Calculated properties

When CFeY₃ [Cmcm, #63] is calculated with PBE, the volumetric mass density is 5.21 g/cc, the energy above the convex hull of competing phases is 192 meV per atom, the cohesive energy (E_coh) is 5.08 eV/atom and the total DOS at the Fermi energy is 0.88 per eV per atom.